Computed values

LDA predicts that Zn at the Ag position (Zn_{Ag}) in silver lanthanum double molybdate (LaAgMo2O8) (space group I-4, No. 82) (1 of 4 replaced) (remark: doubtful) has a net spin moment of the cell of 0.332 μB and a largest spin moment on one atom of 0.077 μB.
LDA gives Fe at the vanadium position (Fe_{V}) in tetragonal lanthanum orthovanadate (space group I41/amd, No. 141) (1 of 6 replaced) a net spin moment of the cell of 3 μB and a largest spin moment on one atom of 2.150 μB.
PBEsol gives a neutral Se vacancy (next to 3 Cr and 1 Zn) in Zn2Cr3GaSe8 (space group R-3m) (28-atom cell) (remark: not the ground state; doubtful: the moment doesn't fit the electron count, so bands are partly filled on this k-mesh) a net spin moment of the cell of 18.67 μB and a largest spin moment on one atom of 3.055 μB.
PBEsol predicts that Pd at the Co position (Pd_{Co}) (site 2 of 2) in Al6Ni3Co2Rh (space group Amm2, No. 38) (1 of 4 replaced) (remark: doubtful) has a net spin moment of the cell of 0.838 μB.
rev-vdW-DF2 predicts that neutral interstitial Cu (Cu_{i}) in In2Zn3Se6 (space group P3m1, No. 156) (supercell size: 33 atoms) (remark: doubtful: the moment doesn't fit the electron count, so bands are partly filled on this k-mesh) has a net spin moment of the cell of 0.761 μB and a largest spin moment on one atom of 0.042 μB.
AM05 gives Hf at the La position (Hf_{La}) (7-fold site) in monoclinic lanthanum monosilicate (1 of 8 replaced) a net spin moment of the cell of 1 μB and a largest spin moment on one atom of 0.185 μB.
r2SCAN gives a neutral vacancy on the O sublattice (V_{O}) (1-fold site) in PuKCO5 (space group P63/mmc, No. 194) (supercell size: 48 atoms) a net spin moment of the cell of 20 μB and a largest spin moment on one atom of 4.885 μB.
r2SCAN gives P at the S position (P_{S}) in Al2Ag2SSe3 (space group C2, No. 5) (1 of 4 replaced) a net spin moment of the cell of 0.997 μB and a largest spin moment on one atom of 0.241 μB.
PBEsol predicts that Se substituting for Ag (site 2 of 2) in Ag3AsS4 (space group Pmn21) (1 in 12) has a net spin moment of the cell of 1 μB and a largest spin moment on one atom of 0.245 μB.
MS-B86bl predicts that Mo substituting for Al in AlN (space group F-43m) (1 in 16) has a net spin moment of the cell of 3.001 μB and a largest spin moment on one atom of 1.968 μB.
MS-PBEl predicts that the neutral Cl self-interstitial (Cl_{i}) in TlKCl2 (space group R-3m, No. 166) (supercell size: 28 atoms) has a net spin moment of the cell of 1 μB and a largest spin moment on one atom of 0.144 μB.
HSE06 predicts that Sn substituting for Ni in NiAl2O4 (space group I41/amd) (1 in 4) has a net spin moment of the cell of 4.005 μB and a largest spin moment on one atom of 1.691 μB.